{"compound": "Ti2GaC MAX phase", "space_group": "P63/mmc", "system": "Cu substituting for Ga, 25% Cu", "method": "mBEEF", "N(E) within ~0.4 eV of E_F [states/eV per atom]": 0.482}
{"compound": "TaIr", "space_group": "Pmma", "system": "substitutional Mo impurity at the Ta site (site 2 of 2), 1 in every 12 substituted", "method": "PBEsol", "N(E) within ~0.4 eV of E_F [states/eV per atom]": 0.743}
{"compound": "Mg2ScPd2", "space_group": "P-3m1", "system": "Ag substituting for Mg, 1 in 12", "method": "optB88-vdW", "N(E) within ~0.4 eV of E_F [states/eV per atom]": 0.539}
{"compound": "rock-salt MgSe", "space_group": "Fm-3m", "system": "Cl substituting for Se, 1 in 27", "method": "MS-B86bl", "remark": "doubtful: it includes the strain energy of another functional's geometry", "energy of substitution [eV]": 0.79}
{"compound": "(101)-oriented Ga6Sn surface", "space_group": "P4/nbm", "system": "4.7 Å thin film", "method": "PBEsol", "average nearest-neighbor distance ⟨d_NN⟩ [Å]": 2.655, "height difference between the highest and lowest nuclei in the film [Å]": 3.118, "minimum atomic pair distance r_min [Å]": 2.560}
{"compound": "(010)-oriented GeS2 surface", "space_group": "Fdd2", "system": "15.0 Å thin film", "method": "HSE06", "surface energy γ [J/m2]": 0.26}
{"compound": "Sr2Pd4InGa", "space_group": "C2/c", "method": "PBEsol", "formation enthalpy [eV atom⁻¹]": -0.65}
{"compound": "L12 CrCo3", "method": "r2SCAN", "remark": "doubtful", "polycrystalline Poisson's ratio ν (Hill average)": 0.155}